Calculated properties

RbCuCrTe2 (I-4m2) was studied in HSE06, where its magnetization M equals 0.8 Bohr magnetons per atom.
Within r²SCAN, W2VTaS8 (Imm2) is found to have a magnetization M of 0.2 Bohr magnetons per atom.